{"formula": "first intermediate in the aqueous cleavage of the Si-O bond of Si(OH)3-OAs(OH)2 (a cluster model of arsenic-doped oxide) by HF with H3O⁺", "case": "3 further explicit waters, etchant at 1 mol/L, its parts already together, associative path; at this point: adduct", "xc": "ωB97M-V/SMD//B3LYP-D4", "Wiberg index of the scissile Si–O bond to the leaving group": 0.68, "q_IAO(central Si) [e]": 1.91, "IAO atomic charge on the departing O atom [e]": -0.96, "Wiberg bond order of the new Si–F bond": 0.52}